Computed values

formula  case  theory  remark  result
gas-phase reaction Hf(CH3O)3Cp + Si(NH2)4 → Hf(NHSi(NH2)3)(CH3O)2Cp + CH3OH  second reactant: a molecular model of an amino group; surface modeled: silicon nitride  ωB97X-D3(BJ)  another of the model's groups binds in the highest saddle, which may lie too low  singlet TS entropy relative to isolated reactants (T = 298 K, p = 1 bar) -229.7 J/(mol K); change in zero-point energy on going from the free reactants to the singlet transition state 0.4 kJ/mol
gas-phase reaction CH3CH2SH + Si(O)(OSiH3)3 → CH2CH2SH + Si(OH)(OSiH3)3  second reactant: a molecular model of a non-bridging oxygen, which is an Si-O radical; surface modeled: silica  ωB97X-D3(BJ)  -  doublet TS entropy relative to isolated reactants (T = 298 K, p = 1 bar) -211.1 J/(mol K); ZPE(TS) − ΣZPE(isolated reactants) for the doublet path -3.5 kJ/mol
gas-phase oxidative addition Rh(C2H4)(acac) + SiH2Cl2 → Rh(SiH2Cl)(C2H4)(acac)Cl  acac: acetylacetonate  ωB97X-D3(BJ)  -  singlet TS entropy relative to isolated reactants (T = 298 K, p = 1 bar) -192.8 J/(mol K); change in zero-point energy on going from the free reactants to the singlet transition state 5.4 kJ/mol
homogeneous gas reaction MoOCl₃ + SiH₄ → MoH(SiH₃O)Cl₃ (addition route)  -  ωB97X-D3(BJ)  -  doublet TS entropy relative to isolated reactants (T = 298 K, p = 1 bar) -154.0 J/(mol K); ZPE(TS) − ΣZPE(isolated reactants) for the doublet path 7.5 kJ/mol